Relaxed structures from a DFT study of the gas-phase ligand exchange CuI + BCl3 → CuCl + BCl2I

They can include metastable forms and fragments. Learned potentials proposed many of the starting structures.

The reactants' complex (1 B, 3 Cl, 1 Cu and 1 I atoms, singlet), relaxed in ωB97X-D3(BJ):
6
pbc="F F F"
Cu 1.138 -0.566 -1.225
I 1.294 -0.896 -3.571
Cl 1.01 -0.257 1.022
B -0.644 0.379 1.2
Cl -1.609 0.57 -0.211
Cl -1.189 0.77 2.784

An intermediate (1 B, 3 Cl, 1 Cu and 1 I atoms, singlet), relaxed in ωB97X-D3(BJ):
6
pbc="F F F"
Cu 1.493 0.098 1.739
I 1.732 -0.918 -0.488
Cl -1.615 -1.304 -0.664
B -0.456 0.027 -0.402
Cl -0.662 0.723 1.388
Cl -0.491 1.374 -1.574
